First-principles data

compound & symmetry & method & remark & result \\
\hline
B4 C1 O4 & No. 82 & LDA & - & directionally averaged hole effective mass (harmonic mean) 1.829 m₀ \\
YFClI & R3m & rVV10 & doubtful & directionally averaged hole effective mass (harmonic mean) 0.655 m₀ \\
Cd2 Hg1 S3 Se1 Zn1 & No. 6 & PBEsol & - & directionally averaged hole effective mass (harmonic mean) 0.161 m₀; Hill-averaged shear modulus G$_H$ 19.18 GPa; VRH-averaged elastic modulus E 52.08 GPa; highest phonon frequency at q = 0 for the cell used in the calculation 294.0 cm⁻¹; ΔE$_{mix}$ vs. Amm2 Cd$_3$HgS$_3$Se and Amm2 Zn$_3$HgS$_3$Se 14.66 meV atom⁻¹; Hill-averaged Poisson ratio 0.358 \\
H1 I1 K2 S1 & No. 11 & PBEsol & - & directionally averaged hole effective mass (harmonic mean) 1.251 m₀; Hill-averaged shear modulus G$_H$ 5.58 GPa; VRH-averaged elastic modulus E 14.68 GPa; Hill-averaged Poisson ratio 0.316; polycrystalline longitudinal sound velocity 2.824 km/s \\
Cs1 Na2 Sb1 & No. 225 & r2SCAN & - & directionally averaged hole effective mass (harmonic mean) 0.291 m₀ \\
Li2CdSnBr6 & R3 & PBEsol & - & directionally averaged hole effective mass (harmonic mean) 1.882 m₀; Hill-averaged shear modulus G$_H$ 9.89 GPa; VRH-averaged elastic modulus E 26.28 GPa; C$_{11}$ 39.09 GPa; C$_{12}$ 20.03 GPa \\
Ga1 La1 Se2 & No. 26 & LMBJ & - & directionally averaged hole effective mass (harmonic mean) 0.467 m₀ \\
Hf1 Pt1 Si1 & No. 216 & r2SCAN & - & directionally averaged hole effective mass (harmonic mean) 0.401 m₀; Hill-averaged shear modulus G$_H$ 74.55 GPa; VRH-averaged elastic modulus E 196.1 GPa; total energy with respect to the Pnma structure 40.65 meV atom⁻¹; Hill-averaged Poisson ratio 0.315 \\
Sn2PtS4Se2 & C2/m & rMS-RPBEl & - & directionally averaged hole effective mass (harmonic mean) 0.487 m₀ \\
La1 Rb2 Te4 Y1 & No. 10 & vdW-DF-cx & - & directionally averaged hole effective mass (harmonic mean) 0.395 m₀ \\
Li1 Se2 Y1 & No. 156 & MS2 & - & directionally averaged hole effective mass (harmonic mean) 0.513 m₀ \\
Ga1 In1 Li2 S3 Se1 & No. 1 & PBEsol & - & directionally averaged hole effective mass (harmonic mean) 0.580 m₀; Hill-averaged shear modulus G$_H$ 17.78 GPa; VRH-averaged elastic modulus E 46.60 GPa; highest phonon frequency at q = 0 for the cell used in the calculation 386.4 cm⁻¹; ΔE$_{mix}$ vs. C2 Li$_2$In$_2$S$_3$Se and C2 Li$_2$Ga$_2$S$_3$Se 1.087 meV atom⁻¹; Hill-averaged Poisson ratio 0.310 \\
BeHg3S4 & I-42m & r2SCAN & - & directionally averaged hole effective mass (harmonic mean) 0.239 m₀ \\
Br6 K1 Na1 Te1 & No. 149 & MS2 & doubtful & directionally averaged hole effective mass (harmonic mean) 3.519 m₀ \\
As1 Bi3 Ca2 Sr2 Zn2 & No. 8 & HISS & - & directionally averaged hole effective mass (harmonic mean) 0.147 m₀; ΔE$_{mix}$ vs. Cmc21 SrCaZnAs$_2$ and Cmc21 SrCaZnBi$_2$ 9.463 meV atom⁻¹ \\
As2 Ba2 Sr1 & No. 164 & r2SCAN & - & directionally averaged hole effective mass (harmonic mean) 0.425 m₀; Hill-averaged shear modulus G$_H$ 12.80 GPa; VRH-averaged elastic modulus E 34.02 GPa; C$_{11}$ 53.13 GPa; C$_{12}$ 30.66 GPa; C$_{13}$ 23.59 GPa \\
KNaCuAs & Ama2 & r2SCAN & - & directionally averaged hole effective mass (harmonic mean) 0.957 m₀; highest phonon frequency at q = 0 for the cell used in the calculation 287.1 cm⁻¹; ΔE$_{mix}$ vs. Cmcm Na$_2$CuAs and Cmcm K$_2$CuAs 35.58 meV atom⁻¹ \\
Cd1 F2 H2 Mg1 O2 & No. 6 & PBEsol+D3(BJ) & doubtful & directionally averaged hole effective mass (harmonic mean) 1.860 m₀ \\
Ag2 Al2 Se3 Te1 & No. 5 & LDA & - & directionally averaged hole effective mass (harmonic mean) 0.311 m₀ \\
Al2 C2 Ca1 & No. 164 & LDA & - & directionally averaged hole effective mass (harmonic mean) 0.485 m₀; Hill-averaged shear modulus G$_H$ 120.3 GPa; VRH-averaged elastic modulus E 279.9 GPa; C$_{11}$ 324.6 GPa; C$_{12}$ 68.14 GPa \\
Mg2SbAs3 & C2 & optB86b-vdW & - & directionally averaged hole effective mass (harmonic mean) 0.324 m₀; ΔE$_{mix}$ vs. I4122 MgAs$_2$ and I4122 MgSb$_2$ 2.736 meV atom⁻¹ \\
Ag1 Ca2 I6 Li1 & No. 146 & r2SCAN & doubtful & directionally averaged hole effective mass (harmonic mean) 4.072 m₀ \\
Co1 H6 Sc1 & No. 166 & WC & - & directionally averaged hole effective mass (harmonic mean) 0.183 m₀ \\
Mg1 P2 & No. 33 & PBEsol & - & directionally averaged hole effective mass (harmonic mean) 0.789 m₀; Hill-averaged shear modulus G$_H$ 21.49 GPa; VRH-averaged elastic modulus E 57.23 GPa; Hill-averaged Poisson ratio 0.331; polycrystalline longitudinal sound velocity 6.392 km/s \\